Computed values

Q: What does r²SCAN give for tetragonal BaZn2AlSn [I4mm]?
A: The product of resistivity and electron mean free path along the c direction is 19.52 10⁻¹⁶ Ω m².

Task: estimate the r²SCAN result for tetragonal Hf2TiCN2 [I4/mmm].
Answer: product of resistivity and electron mean free path along the c direction 25.02 10⁻¹⁶ Ω m²

Q: What does GGA-PBEsol give for rhombohedral BaRhAl2 [R-3m]?
A: The product of resistivity and electron mean free path along the c direction is 34.24 10⁻¹⁶ Ω m², the Hill-averaged Poisson ratio is 0.282, the aggregate compressional wave velocity V_P is 4.457 km s⁻¹, the polycrystalline shear wave velocity is 2.455 km s⁻¹ and the Debye temperature from elastic wave velocities is 283.0 K.

Task: estimate the GGA-PBEsol result for LaYSeP [R3m] (remark: doubtful).
Answer: product of resistivity and electron mean free path along the c direction 21.54 10⁻¹⁶ Ω m²

Q: What does GGA-PBEsol give for hexagonal La2Pd2SnAs [P-6m2] (fixed La2Pd2GeAs cell)?
A: The product of resistivity and electron mean free path along the c direction is 28.85 10⁻¹⁶ Ω m².

Task: estimate the GGA-PBEsol result for tetragonal LaScRh [P4/nmm].
Answer: product of resistivity and electron mean free path along the c direction 8.182 10⁻¹⁶ Ω m²

Task: estimate the r²SCAN result for YRuPdSi2 [I-4m2].
Answer: product of resistivity and electron mean free path along the c direction 11.95 10⁻¹⁶ Ω m²

Task: estimate the r²SCAN result for rhombohedral CoPdSi4 [R-3m].
Answer: product of resistivity and electron mean free path along the c direction 25.97 10⁻¹⁶ Ω m²

Q: What does GGA-PBEsol give for tetragonal Mg4CuAl [I422]?
A: The product of resistivity and electron mean free path along the c direction is 11.33 10⁻¹⁶ Ω m².

Task: estimate the r²SCAN result for rhombohedral Ti2NP [R3m] (fixed Ti2NAs cell).
Answer: product of resistivity and electron mean free path along the c direction 60.05 10⁻¹⁶ Ω m²

Q: What does GGA-PBEsol give for tetragonal LaMg2Si2 [I4/mmm]?
A: The product of resistivity and electron mean free path along the c direction is 8.556 10⁻¹⁶ Ω m².

Q: What does r²SCAN give for tetragonal Sc2PtAg [P4/mmm]?
A: The product of resistivity and electron mean free path along the c direction is 8.835 10⁻¹⁶ Ω m².

Task: estimate the r²SCAN result for MgMoRh2 [P4/mmm].
Answer: product of resistivity and electron mean free path along the c direction 6.937 10⁻¹⁶ Ω m²

Task: estimate the r²SCAN result for rhombohedral V2WTi2 [R-3m].
Answer: product of resistivity and electron mean free path along the c direction 13.73 10⁻¹⁶ Ω m²

Task: estimate the GGA-PBEsol result for hexagonal Ba2Ag2SnAs [P-6m2].
Answer: product of resistivity and electron mean free path along the c direction 153.7 10⁻¹⁶ Ω m²

Q: What does GGA-PBEsol give for tetragonal VTaSi [P4/nmm]?
A: The product of resistivity and electron mean free path along the c direction is 22.04 10⁻¹⁶ Ω m².